According to r2SCAN, Mg3Sb2 (P-3m1) (+1.5% uniaxial strain along [0001]) has a strain energy per atom of 1.430 meV/atom and a uniaxial stress (+ tensile, − compressive) of 1.170 GPa.
According to r²SCAN+SOC, SrLa₂SnO₆ (R-3) (-4.5% uniaxial strain along [11-20], other dimensions held) has a strain energy per atom of 21.59 meV/atom and a uniaxial stress (+ tensile, − compressive) of -10.04 GPa.
At the PET-OMat-S (machine-learned potential) level, rhombohedral BaTiO₃ (+3% biaxial strain in the (10-10) plane, other dimensions held) shows a strain energy per atom of 14.86 meV/atom and a mean biaxial stress (tension positive) of 5.313 GPa.
At the PBEsol level, Sr2P2O7 (C2/m) (+1.12% shear strain between [001] and [010]) shows a strain energy per atom of 0.186 meV/atom and a stress in shear of 0.364 GPa.
At the rVV10 level, HgPtCl₆ (C2/m) (+3% uniaxial strain along [001]) shows a strain energy per atom of 1.673 meV/atom and a uniaxial stress (+ tensile, − compressive) of 0.701 GPa.
According to PET-MAD-S 1.6 (machine-learned potential), Zn₂Si (Fm-3m) (-1% biaxial strain in the (001) plane) has a strain energy per atom of 0.908 meV/atom and a mean biaxial stress (tension positive) of -0.841 GPa.
According to PET-MAD-S 1.6 (machine-learned potential), ordered In₀.₅Ga₀.₅Sb (P-4m2) (+3.6% shear strain between [110] and [001]) has a strain energy per atom of 4.015 meV/atom and a stress in shear of 1.121 GPa.
At the PET-OMat-S (machine-learned potential) level, CdHg₂ZnS₄ (Cm) (-1% uniaxial strain along [100]) shows a strain energy per atom of 0.554 meV/atom and a uniaxial stress (+ tensile, − compressive) of -0.710 GPa.
At the r2SCAN level, Na₂TaBiO₆ (R3) (-1.6% biaxial strain in the (0001) plane) shows a strain energy per atom of 4.770 meV/atom and a mean biaxial stress (tension positive) of -3.915 GPa.
At the MACE-MPA-0 (machine-learned potential) level, MnGaGe (P4/nmm) (-1.6% uniaxial strain along [100]) shows a strain energy per atom of 1.482 meV/atom and a uniaxial stress (+ tensile, − compressive) of -1.976 GPa.
At the Tersoff (force field) level, 33R-SiC (R3m) (+0.5% biaxial strain in the (11-20) plane) shows a strain energy per atom of 0.861 meV/atom and a mean biaxial stress (tension positive) of 2.793 GPa.
At the PBEsol level, baddeleyite-type HfO₂ (-3.6% uniaxial strain along [100]) shows a strain energy per atom of 10.38 meV/atom and a uniaxial stress (+ tensile, − compressive) of -7.571 GPa.
According to GFN1-xTB (tight binding), Sn4GeSi3 (R3m) (+6.75% shear strain between [1-100] and [0001]) has a strain energy per atom of 5.693 meV/atom and a stress in shear of 0.860 GPa.
At the MACE-MPA-0 (machine-learned potential) level, GaAlNP (R3m) (+0.5% biaxial strain in the (0001) plane) shows a strain energy per atom of 0.436 meV/atom and a mean biaxial stress (tension positive) of 0.879 GPa.
At the r2SCAN level, BaNiO₂ (Cmcm) (+3.6% shear strain between [001] and [010]) shows a strain energy per atom of 1.483 meV/atom and a stress in shear of 0.837 GPa.
At the LDA level, GeBi₄Te₇ (P-3m1) (-3% biaxial strain in the (0001) plane) shows a strain energy per atom of 14.31 meV/atom and a mean biaxial stress (tension positive) of -2.475 GPa.
According to PET-OMAD-S (machine-learned potential), Nb₂VRh (P4/mmm) (+1.5% biaxial strain in the (001) plane) has a strain energy per atom of 6.443 meV/atom and a mean biaxial stress (tension positive) of 4.426 GPa.
At the PET-MAD-S 1.6 (machine-learned potential) level, B3NP2 (Imm2) (+1.5% uniaxial strain along [010]) shows a strain energy per atom of 3.132 meV/atom and a uniaxial stress (+ tensile, − compressive) of 7.018 GPa.
At the SevenNet-0 (machine-learned potential) level, CdSiF₆ (R-3) (+1% biaxial strain in the (10-10) plane) shows a strain energy per atom of 0.540 meV/atom and a mean biaxial stress (tension positive) of 0.623 GPa.
At the r2SCAN level, K₃Na₆As₂P (Immm) (+3% biaxial strain in the (010) plane, other dimensions held) shows a strain energy per atom of 7.336 meV/atom and a mean biaxial stress (tension positive) of 1.510 GPa.
At the PET-OMat-S (machine-learned potential) level, BaPtZn (P6₃/mmc) (+1% uniaxial strain along [11-20]) shows a strain energy per atom of 0.305 meV/atom and a uniaxial stress (+ tensile, − compressive) of 0.369 GPa.
At the r2SCAN level, ordered Zr₀.₇₅Ti₀.₂₅O₂ (P-43m) (-0.8% biaxial strain in the (001) plane) shows a strain energy per atom of 1.915 meV/atom and a mean biaxial stress (tension positive) of -3.558 GPa.
According to CHGNet 0.3.0 (machine-learned potential), Ti₄Ni₄In₂BiSb (I-4) (-1% biaxial strain in the (001) plane) has a strain energy per atom of 2.298 meV/atom and a mean biaxial stress (tension positive) of -2.092 GPa.
At the r2SCAN level, SrMg₂N₂ (P-3m1) (+2% biaxial strain in the (0001) plane) shows a strain energy per atom of 7.639 meV/atom and a mean biaxial stress (tension positive) of 4.203 GPa.